compound, case, theory, remark, electron work function [eV]
(001)-oriented orthorhombic FeTe2 surface, film thickness 9.6 Å, GGA-PBEsol, doubtful, 4.8